compound & space group & system & theory & remark & result \\
\hline
C54 TiSi2 & Fddd, No. 70 & - & HSEsol & - & D(E) averaged from about 0.2 eV below to about 0.2 eV above EF 0.279 states/eV per atom \\
Al5N2As3 & Imm2, No. 44 & on the lattice of Ga5N2As3 & rev-vdW-DF2 & - & D(E) averaged from about 0.2 eV below to about 0.2 eV above EF 0.051 states/eV per atom \\
CaCdSi2N4 & I-4 & - & HSE06 & - & calculated bandgap 3.42 eV \\
NbTa3As4P4 & P1, No. 1 & - & PBEsol & - & volume per atom 16.7 A^3/atom \\
Ta3HfP4 & Pm-3m, No. 221 & - & r2SCAN & - & volume per atom 16.5 A^3/atom \\
InAg2Mg & Fm-3m, No. 225 & - & PBEsol & - & electron-phonon resistivity at 300 K 6.3 μΩ cm \\
Ru5Rh & P-62m & - & r2SCAN & - & ρλ along the c-axis 5.130 10⁻¹⁶ Ω m² \\
GaBa2O4 & I4/mmm, No. 139 & - & HSE06 & - & ΔEf -2.08 eV/atom \\
CuRhTi & I4mm, No. 107 & - & r2SCAN & - & volume per atom 13.8 A^3/atom \\
VMgI4 & R-3m, No. 166 & - & LDA & doubtful: it includes the strain energy of another functional's geometry & ΔEf -1.02 eV/atom \\
PbZnGeO4 & Pmc21, No. 26 & - & HSE06 & - & volume per atom 13.0 A^3/atom \\
HfSnPtS6 & P312 & - & r2SCAN+rVV10 & - & ΔEf -0.93 eV/atom \\